Calculated properties

Crystal, Space group, Functional, Result, experiment
tetragonal Ca₅Cu₂Zn, I4/mcm, r2SCAN, interband ε2 (0.5 eV) 68; interband ε2 (0.75 eV) 47; interband ε2 (1 eV) 40; interband ε2 (1.25 eV) 21; interband ε2 (1.5 eV) 15; interband ε2 (2 eV) 8.1, -
orthorhombic AgNi₂CoF₈, Cmmm, r2SCAN+U, mean Bader basin volume (Ag) 15.1 Å³; mean Bader basin volume (Ni) 9.2 Å³; mean Bader basin volume (Co) 8.6 Å³; mean Bader basin volume (F) 12.9 Å³, -
rhombohedral Ca₆MgNi, R3̄m, r2SCAN, "electrons per atom (filled shells, Ni 3d) 9.3; band centre from the Fermi level (filled shells, Ni 3d) -1.93 eV", -
VFeSb, F-43m, r2SCAN, mean Bader basin volume (Fe) 14.4 Å³; mean Bader basin volume (Sb) 23.9 Å³, -
Nb5Ru6Ga, C2/m, r2SCAN, nearest neighbours (Nb–Ru) 2.64 Å; nearest neighbours (Ru–Ga) 2.64 Å, -
tetragonal Ca₂SbAs₂, P4/mbm, r2SCAN+rVV10, wavelength (dip in reflectance) 630 nm; reflectance (dip in reflectance) 42 %, -
monoclinic Rb₃KTh₂Te₆, C2/m, r2SCAN+rVV10, nearest neighbours (Th–Te) 2.97 Å; nearest neighbours (K–Te) 3.43 Å; nearest neighbours (Rb–Te) 3.52 Å, -
tetragonal Ba₂RhPd₃In₄, P4̄m2, r2SCAN, absorption of a small sphere in water (400 to 700 nm) 30 μm²/μm³; absorption of a small sphere in water (700 to 1350 nm) 5.0 μm²/μm³, -
monoclinic BaAcF₅, C2/c, r2SCAN, electron effective mass 0.58 electron masses, -
Sr3Ga2Si2, Immm, r2SCAN, elastic constant (C44) 30.4 GPa; elastic constant (C55) 32.7 GPa; elastic constant (C66) 39.8 GPa, -
TlHgV2Br8, P1, r2SCAN+U+rVV10, volume 33 Å³ per atom, -
monoclinic Na₂ZnSi₃O₈, P2₁, r2SCAN, energy above hull 0.0 meV/atom; cohesive energy 5.53 eV/atom; density 3.04 g/cm³, "density 2.94 g/cm³ (monoclinic, single crystal)"
rhombohedral CaAgAl₂, R3̄m, r2SCAN, bulk modulus 70 GPa, -
tetragonal AgCu₂InF₈, I4̄, r2SCAN, magnetic moment 0.2 μB per atom, -
monoclinic HgNp(PO₄)₂, C2/m, r2SCAN, electron effective mass 19.00 electron masses, -
hexagonal MgRh₂, P6₃/mmc, r2SCAN, bulk modulus 169 GPa, -